the reaction Al(hfac)I* → AlI* + hfac* on Al/Cu-terminated η2-CuAl(001) (axes b < c < a) (hfac: hexafluoroacetylacetonate) was studied in harmonic transition-state theory on optB88-vdW//rev-vdW-DF2 (remark: the same calculation in rev-vdW-DF2 missed its lab check on barriers; the barrier may be too low, as DFT didn't follow the whole path), where its log10 of the forward rate constant in s⁻¹ at 200 °C equals -3.3, its log10 of the forward rate constant in s⁻¹ at 300 °C equals -0.3, its log10 of the forward rate constant in s⁻¹ at 400 °C equals 1.7 and its log10(k<sub>rev</sub>/s⁻¹) at 300 °C, per site at unit coverages equals 5.9.
the splitting of surface-bound O<sub>3</sub> into surface-bound O<sub>2</sub> and one oxygen adatom on rhodium (211) precovered with methylcyclopentadienyl at an areal density of 1.7 nm⁻² (1.78 nm² of surface per periodic cell) was studied in harmonic transition-state theory on optB88-vdW//rev-vdW-DF2 (remark: the same calculation in rev-vdW-DF2 missed its lab check on clean surfaces' barriers; an adsorbed state may be short-lived; it may split as it lands; the layer has a lower arrangement that the search missed; no saddle was found on the path), where its log10 of the forward rate constant in s⁻¹ at 200 °C equals 12.2, its log10 of the forward rate constant in s⁻¹ at 300 °C equals 12.4 and its log10 of the forward rate constant in s⁻¹ at 400 °C equals 12.6.
Within harmonic transition-state theory on rev-vdW-DF2, the reaction RuF3* → RuF2* + F* on Al/Ru-terminated RuAl(110) (remark: this method missed its lab check on barriers; further bonds break past the saddle) is found to have a log10 of the forward rate constant in s⁻¹ at 200 °C of 7.8, a log10 of the forward rate constant in s⁻¹ at 300 °C of 8.9, a log10 of the forward rate constant in s⁻¹ at 400 °C of 9.6 and a log10(k<sub>rev</sub>/s⁻¹) at 300 °C, per site at unit coverages of 6.5.
Within harmonic transition-state theory on rev-vdW-DF2, the reaction Zr(CH2)(CH3)Cp2* → Zr(CH3)Cp2* + CH2* on Si-terminated ZrSi2(021) (axes c < a < b) (remark: this method missed its lab check on barriers) is found to have a log10 of the forward rate constant in s⁻¹ at 200 °C of 6.8, a log10 of the forward rate constant in s⁻¹ at 300 °C of 7.6, a log10 of the forward rate constant in s⁻¹ at 400 °C of 8.2 and a log10(k<sub>rev</sub>/s⁻¹) at 300 °C, per site at unit coverages of 8.4.
Within harmonic transition-state theory on RPBE//rev-vdW-DF2, the reaction Ru(cymene)(chd)* → Ru(cyclo[C(CH(CH3)2)CHCHC(CH2)CHCH])(chd)* + H* on Ru(0001) precovered with 7.5 O per nm² (1.59 nm² cell, chd: 1,3-cyclohexadiene, cymene: p-cymene) (remark: includes a transfer of charge that depends on the cell, and is probably overstated; may be too fast, as any rise to the separated fragments isn't counted) is found to have a log10 of the forward rate constant in s⁻¹ at 200 °C of -1.3, a log10 of the forward rate constant in s⁻¹ at 300 °C of 1.1 and a log10 of the forward rate constant in s⁻¹ at 400 °C of 2.7.
the reaction Ir(EtCp)(chd)* + O* → Ir(cyclo[C(CHCH3)CHCHCHCH])(chd)* + OH* on Ir(211) precovered with 7.7 O per nm² (1.82 nm² cell, chd: 1,3-cyclohexadiene) was studied in harmonic transition-state theory on RPBE//rev-vdW-DF2 (remark: an adsorbate's ring lies on the surface, and has nearly left its metal; may be too fast, as any rise to the separated fragments isn't counted), where its log10 of the forward rate constant in s⁻¹ at 200 °C, per site at unit coverages equals 1.0, its log10 of the forward rate constant in s⁻¹ at 300 °C, per site at unit coverages equals 3.1 and its log10 of the forward rate constant in s⁻¹ at 400 °C, per site at unit coverages equals 4.6.
Within harmonic transition-state theory on optB88-vdW//rev-vdW-DF2, the reaction Ti(N(CH3)2)2(NH3)Cl2* → Ti(N(CH3)2)2(NH3)Cl* + Cl* on N/Ti-terminated TiN(100) (remark: the same calculation in rev-vdW-DF2 missed its lab check on barriers) is found to have a log10 of the forward rate constant in s⁻¹ at 200 °C of 2.2, a log10 of the forward rate constant in s⁻¹ at 300 °C of 3.9 and a log10 of the forward rate constant in s⁻¹ at 400 °C of 5.2.
Within harmonic transition-state theory on rev-vdW-DF2, the reaction Al(N(CH3)2)(Me-amd)* → Al(Me-amd)* + N(CH3)2* on Al/Cu-terminated θ-CuAl2(101) (Me-amd: N,N'-dimethylacetamidinate) (remark: this method missed its lab check on barriers) is found to have a log10 of the forward rate constant in s⁻¹ at 200 °C of 5.3, a log10 of the forward rate constant in s⁻¹ at 300 °C of 6.7, a log10 of the forward rate constant in s⁻¹ at 400 °C of 7.8 and a log10(k<sub>rev</sub>/s⁻¹) at 300 °C, per site at unit coverages of 9.5.